Calculated properties

crystal  symmetry  theory  result
Nb$_6$InAl  No. 210  r2SCAN  density 8.00 g/cm³; cohesive energy 5.73 eV/atom; states at Fermi level 1.41 per eV per atom
VNi6Al  P4/mmm  r2SCAN  net moment 0.00 μB per atom